Computed values

Within r²SCAN, Na2Cu2Se3 (C2/m) is found to have a V/N of 20.6 Å3/atom.